Simulation summary

Q: What does SevenNet-l3i5 (machine-learned potential) give for PbGeSi (P-3m1)?
A: The stiffness matrix element C44 is 2.67 GPa and the Hill-averaged Poisson ratio is 0.410.

Task: estimate the MACE-MPA-0 (machine-learned potential) result for Al₅InAs₃P₃ (P3m1, no. 156).
Answer: stiffness matrix element C44 29.29 GPa, Hill-averaged Poisson ratio 0.313, hardness (Vickers, empirical estimate) 5.273 GPa, longitudinal wave velocity of the polycrystalline aggregate 6.099 km/s, transverse acoustic velocity v_T in polycrystalline form 3.183 km/s and Debye temperature (elastic) 374.0 K

Task: estimate the PET-OMat-S (machine-learned potential) result for NiMnSb₂ (P3̄m1, no. 164) (remark: not the ground state).
Answer: stiffness matrix element C44 56.48 GPa, Hill-averaged Poisson ratio 0.243, longitudinal wave velocity of the polycrystalline aggregate 3.894 km/s, transverse acoustic velocity v_T in polycrystalline form 2.270 km/s and Debye temperature (elastic) 282.0 K

Task: estimate the MACE-MPA-0 (machine-learned potential) result for ZnNi₆Mn (P6̄m2, no. 187).
Answer: stiffness matrix element C44 52.97 GPa, Hill-averaged Poisson ratio 0.327, longitudinal wave velocity of the polycrystalline aggregate 5.439 km/s, transverse acoustic velocity v_T in polycrystalline form 2.759 km/s and Debye temperature (elastic) 408.5 K

Task: estimate the PET-OMat-S (machine-learned potential) result for ScHf₃P₂ (P4̄m2, no. 115).
Answer: stiffness matrix element C44 72.67 GPa, Hill-averaged Poisson ratio 0.276, longitudinal wave velocity of the polycrystalline aggregate 4.781 km/s, transverse acoustic velocity v_T in polycrystalline form 2.658 km/s and Debye temperature (elastic) 337.8 K

Q: What does PET-OMat-S (machine-learned potential) give for Al₃RhHg₂ (R3̄m, no. 166) (at 10 gigapascals)?
A: The stiffness matrix element C44 is 40.87 GPa, the Hill-averaged Poisson ratio is 0.395, the longitudinal wave velocity of the polycrystalline aggregate is 4.250 km/s, the transverse acoustic velocity v_T in polycrystalline form is 1.774 km/s and the Debye temperature (elastic) is 235.0 K.

Q: What does EAM (force field) give for Cu₇Ni₂ (P3̄1m, no. 162)?
A: The stiffness matrix element C44 is 50.55 GPa, the Hill-averaged Poisson ratio is 0.308, the longitudinal wave velocity of the polycrystalline aggregate is 4.877 km/s, the transverse acoustic velocity v_T in polycrystalline form is 2.570 km/s and the Debye temperature (elastic) is 377.6 K.

Task: estimate the PET-OMat-S (machine-learned potential) result for Ga₅RhFe₄ (P4/mmm, no. 123).
Answer: stiffness matrix element C44 87.19 GPa, Hill-averaged Poisson ratio 0.326, longitudinal wave velocity of the polycrystalline aggregate 5.298 km/s, transverse acoustic velocity v_T in polycrystalline form 2.692 km/s and Debye temperature (elastic) 387.3 K